crystal & symmetry & measured & method & remark & result \\
\hline
Al2B & P-3m1 & - & DFT-LDA & without LO-TO splitting & maximum zone-center phonon frequency (no LO-TO splitting) 613 cm-1 \\
tetragonal ordered GaP0.25As0.5Sb0.25 & I-4 & - & TM & - & E_form -0.24 eV per atom \\
monoclinic In2HfBr2I4 & C2/m & - & HSE06 hybrid DFT & - & E_form -1.04 eV per atom \\
orthorhombic HfTi2NbN4 & Pmm2 & - & r2SCAN meta-GGA & - & electrical resistivity at 300 K 45.3 μΩ cm \\
monoclinic ZnThBr6 & C2/m & - & TASK & - & effective mass of electrons 2.07 m_e \\
InAl2P2As & I-4m2 & - & DFT (PBEsol) & without LO-TO splitting & maximum zone-center phonon frequency (no LO-TO splitting) 418 cm-1 \\
tetragonal Nb4CuIn & I422 & - & DFT (PBEsol) & - & B_0 171 GPa \\
rhombohedral SnTe (tin monotelluride) & R3m & SnTe (cubic, Fm-3m): Debye temperature 140 K & PET-OMAD-S (machine-learned potential) & - & Debye temperature derived from elastic moduli 191.2 K \\